Calculated properties

r²SCAN+rVV10 gives Bi<sub>8</sub>Au<sub>3</sub>Ni (space group #148) a states at Fermi level with spin-orbit coupling of 0.54 per eV per atom.
r²SCAN gives In<sub>4</sub>Au<sub>2</sub>CaSr (space group #38) a states at Fermi level with spin-orbit coupling of 0.30 per eV per atom.
r²SCAN+rVV10 predicts that AmAgKTe<sub>3</sub> (space group #63) has a states at Fermi level with spin-orbit coupling of 0.57 per eV per atom.
r²SCAN+U+rVV10 predicts that MnCuNa<sub>2</sub>I<sub>6</sub> (space group #146) has a states at Fermi level with spin-orbit coupling of 0.66 per eV per atom.
r²SCAN+rVV10 predicts that TiTeSe (space group #11) has a states at Fermi level with spin-orbit coupling of 0.31 per eV per atom.
r²SCAN predicts that GaAu<sub>4</sub>Y<sub>5</sub> (space group #123) has a states at Fermi level with spin-orbit coupling of 0.52 per eV per atom.
r²SCAN+rVV10 predicts that Y10C3Bi4 (space group I4/mmm) has a states at Fermi level with spin-orbit coupling of 0.61 per eV per atom.
r²SCAN+rVV10 gives rock-salt BiLa a states at Fermi level with spin-orbit coupling of 0.16 per eV per atom.